Computed values

PBEsol run on Pt_2 on Ru(0001)-(2×2)-O (0.25 ML, hcp sites), most favorable adsorption geometry found, cluster unreacted with the surface (remark: the same calculation in r2SCAN+rVV10 missed its lab check; rests on an intact structure that is metastable against reacting with the surface; the program warned about an electronic state) finished: per-atom atomization energy of the supported cluster, to free atoms and the bare surface = 5.32 eV
HSE06+D3(BJ)//r2SCAN+rVV10 run on 4-atom Pd nanocluster on the hydroxylated α-Al₂O₃(0001) surface carrying 15.3 bridging OH per nm², most favorable adsorption geometry found, cluster unreacted with the surface (remark: the same calculation in r2SCAN+rVV10 missed its lab check; a much lower form may have been missed) finished: per-atom atomization energy of the supported cluster, to free atoms and the bare surface = 1.90 eV, fragmentation energy, N → 2 + 2 atoms, both fragments adsorbed = 3.14 eV
rev-vdW-DF2 run on monolayer WSe₂ with an adsorbed Ni_3 cluster, most favorable adsorption geometry found, cluster unreacted with the surface (remark: the same calculation in r2SCAN+rVV10 missed its lab check; rests on an intact structure that is metastable against reacting with the surface; the program warned about an electronic state; the flat form isn't level) finished: per-atom atomization energy of the supported cluster, to free atoms and the bare surface = 2.91 eV
HSE06+D3(BJ)//r2SCAN+rVV10 run on a 2-atom Co cluster on Si(111), with one CH3 on each top Si atom, lowest form found, unreacted with the surface (remark: the same calculation in r2SCAN+rVV10 missed its lab check; may include a change of the surface itself; an atom lies within the surface; a much lower form may have been missed; the flat form isn't level) finished: per-atom atomization energy of the supported cluster, to free atoms and the bare surface = 2.31 eV
PBEsol run on Pt_3/TiN(100) (clean surface), most favorable adsorption geometry found, cluster unreacted with the surface (remark: the same calculation in r2SCAN+rVV10 missed its lab check; the program warned about an electronic state) finished: per-atom atomization energy of the supported cluster, to free atoms and the bare surface = 5.15 eV
PBEsol run on cluster of 2 Pt atoms on the clean W termination of WC(0001), most favorable adsorption geometry found, cluster unreacted with the surface (remark: the same calculation in r2SCAN+rVV10 missed its lab check; the program warned about an electronic state) finished: per-atom atomization energy of the supported cluster, to free atoms and the bare surface = 7.00 eV
rev-vdW-DF2 run on a 3-atom Nb cluster on monolayer h-BN, lowest form found, unreacted with the surface (remark: the same calculation in r2SCAN+rVV10 missed its lab check; the program warned about an electronic state) finished: per-atom atomization energy of the supported cluster, to free atoms and the bare surface = 4.22 eV
rev-vdW-DF2 run on a 4-atom Pt cluster on bare β-Si3N4(0001), lowest form found, unreacted with the surface (remark: the same calculation in r2SCAN+rVV10 missed its lab check; the program warned about an electronic state; the surface is metastable, as it has a lower form) finished: per-atom atomization energy of the supported cluster, to free atoms and the bare surface = 5.58 eV
rev-vdW-DF2 run on Pt_6/AlN(10-10) (clean surface), most favorable adsorption geometry found, cluster unreacted with the surface (remark: the same calculation in r2SCAN+rVV10 missed its lab check; a larger cell may hold a lower, longer shape; the program warned about an electronic state) finished: per-atom atomization energy of the supported cluster, to free atoms and the bare surface = 5.04 eV
PBEsol run on Pt2 cluster on Mo(110), most favorable adsorption geometry found, cluster unreacted with the surface (remark: the same calculation in r2SCAN+rVV10 missed its lab check; the program warned about an electronic state) finished: per-atom atomization energy of the supported cluster, to free atoms and the bare surface = 6.96 eV
HSE06+D3(BJ)//r2SCAN+rVV10 run on Cu6 cluster on freestanding monolayer MoS₂ with one in 16 top S atoms missing, most favorable adsorption geometry found, cluster unreacted with the surface (remark: the same calculation in r2SCAN+rVV10 missed its lab check) finished: per-atom atomization energy of the supported cluster, to free atoms and the bare surface = 2.72 eV
HSE06+D3(BJ)//r2SCAN+rVV10 run on a 4-atom Mn cluster on α-cristobalite SiO2(101) with 4.9 single silanols per nm², lowest form found, unreacted with the surface (remark: the same calculation in r2SCAN+rVV10 missed its lab check; rests on an intact structure that is metastable against reacting with the surface; its magnetic state differs between methods) finished: per-atom atomization energy of the supported cluster, to free atoms and the bare surface = 0.98 eV, fragmentation energy, N → 2 + 2 atoms, both fragments adsorbed = 2.30 eV
PBEsol run on Pt_5/ZrN(100) (clean surface), most favorable adsorption geometry found, cluster unreacted with the surface (remark: the same calculation in r2SCAN+rVV10 missed its lab check; a larger cell may hold a lower, longer shape; the program warned about an electronic state) finished: per-atom atomization energy of the supported cluster, to free atoms and the bare surface = 5.81 eV
PBEsol run on Pt_3 cluster on graphene, most favorable adsorption geometry found, cluster unreacted with the surface (remark: the same calculation in r2SCAN+rVV10 missed its lab check; the program warned about an electronic state) finished: per-atom atomization energy of the supported cluster, to free atoms and the bare surface = 3.46 eV
PBEsol run on Pt6 cluster on Ag(111), most favorable adsorption geometry found, cluster unreacted with the surface (remark: the same calculation in r2SCAN+rVV10 missed its lab check; the program warned about an electronic state) finished: per-atom atomization energy of the supported cluster, to free atoms and the bare surface = 5.28 eV
HSE06+D3(BJ)//r2SCAN+rVV10 run on 2-atom Mo cluster on chlorinated monoclinic HfO2(-111), with 2.3 terminal Cl and 6.9 bridging Cl per nm², lowest energy found, reactions with the surface allowed (remark: the same calculation in r2SCAN+rVV10 missed its lab check; may include a change of the surface itself; it reacts with the surface, and a lower structure may well be missing) finished: per-atom atomization energy of the supported cluster, to free atoms and the bare surface = 2.84 eV
PBEsol run on Pt5 cluster on Cu(111), most favorable adsorption geometry found, cluster unreacted with the surface (remark: the same calculation in r2SCAN+rVV10 missed its lab check; a larger cell may hold a lower, longer shape; the program warned about an electronic state) finished: per-atom atomization energy of the supported cluster, to free atoms and the bare surface = 5.57 eV
PBEsol run on Pt_2/MgO(100) (clean surface), most favorable adsorption geometry found, cluster unreacted with the surface (remark: the same calculation in r2SCAN+rVV10 missed its lab check; the program warned about an electronic state) finished: per-atom atomization energy of the supported cluster, to free atoms and the bare surface = 3.32 eV
rev-vdW-DF2 run on Sn_2/GaN(10-10) (clean surface), most favorable adsorption geometry found, cluster unreacted with the surface (remark: the same calculation in r2SCAN+rVV10 missed its lab check; the program warned about an electronic state) finished: per-atom atomization energy of the supported cluster, to free atoms and the bare surface = 3.16 eV
HSE06+D3(BJ)//r2SCAN+rVV10 run on supported Ru_4 cluster on bare m-ZrO₂(-111), most favorable adsorption geometry found, cluster unreacted with the surface (remark: the same calculation in r2SCAN+rVV10 missed its lab check; the program warned about an electronic state) finished: per-atom atomization energy of the supported cluster, to free atoms and the bare surface = 3.49 eV, fragmentation energy, N → 2 + 2 atoms, both fragments adsorbed = 1.96 eV